Compound  Space group  System  Functional  Result
Mg$_5$Pd$_2$Au  No. 55  197Au Mössbauer parameters  DFT-r2SCAN  gold quadrupole splitting Δ -0.23 mm/s; V$_{zz}$(Au) -2.17 ×10²¹ V/m²; asymmetry parameter η of the Au EFG tensor 0.32
YCuSnSe2S  Cmcm  -  HSE06 + spin-orbit coupling  intrinsic Seebeck coefficient at 900 K with DOS scattering 287 μV K⁻¹
ScWN$_{3}$  R3c, No. 161  Eu replacing Sc, assuming phase equilibrium with the bulk decomposition products  r2SCAN with HSE06 band edges  energy of formation for net charge 0 with the electron chemical potential at the VBM 0.70 eV
Cu$_2$AgAu$_2$Ga$_2$  No. 12  197Au Mössbauer parameters  DFT-r2SCAN  gold quadrupole splitting Δ 0.98 mm/s; V$_{zz}$(Au) 8.22 ×10²¹ V/m²; asymmetry parameter η of the Au EFG tensor 0.90
Ba8MgIn2  C2/m  -  DFT-r2SCAN  modulus of the indium nuclear quadrupole coupling e²Qq/h 122 MHz; position of the highest-frequency peak in the indium NQR spectrum 19.7 MHz
Ca2Co2Ni15  R-3m  -  r2SCAN + spin-orbit coupling  magnetocrystalline anisotropy K 0.014 MJ/m³; E$_{MCA}$ 0.0012 meV per magnetic atom
CrCo$_2$Ir  No. 123  -  r2SCAN + spin-orbit coupling  Ir orbital moment for magnetization along the c axis 0.120 μ_B; Ir orbital magnetic moment (spin quantization axis along a) 0.118 μ_B
AuGeAs$_2$  No. 122  197Au Mössbauer parameters  DFT-r2SCAN  gold quadrupole splitting Δ 0.94 mm/s; V$_{zz}$(Au) 8.85 ×10²¹ V/m²; asymmetry parameter η of the Au EFG tensor 0.00